Calculated properties

Hf<sub>2</sub>MgN<sub>3</sub>I in P4/mmm, (110) facet, 4.5-Å-thick slab
functional: LDA
remark: doubtful: it includes the strain energy of another functional's geometry
E<sub>surf</sub>: 0.91 J/m2